Computed values

Task: estimate the HSE06 on r2SCAN+rVV10 geometries result for Hf0.5Zr0.5O2 in the polar orthorhombic (Pca2₁) phase with anion-site C (3.12%) and compensating vacancies on 3.12% of the O sites (zero stress, one Hf16Zr16C2O60 SQS supercell, coherent switching path through the t-phase) (remark: not checked against measurements; the reversed state isn't stable).
Answer: E_b to reach the tetragonal phase 25.8 meV per formula unit

Q: What does LAK on r2SCAN geometries give for an O atom (of a hydroxyl; neighbours In at 2.19 Å (which has 5 O), In at 2.31 Å (6 O), In at 2.47 Å (5 O); H at 0.974 Å; 0.97 Å from the defect) at interstitial H (charge +1; as a hydroxyl; nearest metals In at 2.6 Å, In at 2.7 Å, In at 3.1 Å, In at 3.3 Å and In at 3.4 Å) in In2O3 in the amorphous phase (remark: such values missed their lab check; a learned potential made the glass; includes a lasting rearrangement of the glass)?
A: The nuclear quadrupole coupling constant C_Q of ¹⁷O is -6.12 MHz and the asymmetry η_Q of the quadrupole coupling tensor is 0.53.

Q: What does ωB97M-V//ωB97X-D3(BJ) give for the product complex of the gas-phase ligand exchange Mo(CH2CHCH2)Cp(CO)2 + SiH2Cl2 → MoHCp(CO)2 + SiHCl2CH2CHCH2 (spin-zero state) (remark: not checked against measurements)?
A: The ΔH(298 K) relative to separated reactants is -39.0 kJ mol⁻¹.

Q: What does ωB97M-V with measured sublimation enthalpies and rev-vdW-DF2's formation energy of the solid give for the reaction AlH3(N(CH3)3)(g) + 1/2 [NiCl2]2(g) → NiAl(s) + N(CH3)3(g) + 1/2 H2(g) + 2 HCl(g) (remark: this method missed its lab check)?
A: The enthalpy of reaction at 298 K is -1.71 eV.